Simulation summary

With GGA-PBEsol, we obtain for tetragonal ordered Cs$_{0.5}$K$_{1.5}$S [P$\bar{4}$m2] an enthalpy of formation of -1.05 eV atom⁻¹. With GFN1-xTB (tight binding), we obtain for trigonal Ge$_{2}$Si [P$\bar{3}$m1] an average volume per atom of 23.4 Å^3/atom. With r²SCAN, we obtain for monoclinic IrSnTe [P2$_{1}$/c] a lowest ω$_{opt}$(Γ) (< 0 if imaginary) of 70.65 cm-1. Calculations on tetragonal Ti$_{4}$CuAg [P4/mmm] with EAM (force field) (remark: without LO-TO splitting) yield a highest phonon wavenumber at q = 0 (without LO–TO splitting) of 277 cm-1. Calculations on chalcopyrite magnesium silicon diphosphide [I$\bar{4}$2d] (+3% uniaxial strain along [100], other dimensions held) with r²SCAN yield an average nearest-neighbour interatomic distance of 2.343 Å, a shortest center-to-vertex distance in the Si coordination polyhedron of 2.264 Å and a longest Si bond length in the first coordination shell of 2.273 Å. Calculations on trigonal BaPb$_{2}$N$_{2}$ [P$\bar{3}$m1] (on the lattice of BaCd2N2) with PET-OMAD-S (machine-learned potential) yield a lowest ω$_{opt}$(Γ) (< 0 if imaginary) of 93.06 cm-1. Calculations on trigonal SrV$_{2}$PdO$_{8}$ [P$\bar{3}$] with GGA-PBEsol yield an average volume per atom of 13.3 Å^3/atom. With HSE, we obtain for TiTaIn2 [P4/mmm] (remark: without LO-TO splitting) a highest phonon wavenumber at q = 0 (without LO–TO splitting) of 221 cm-1.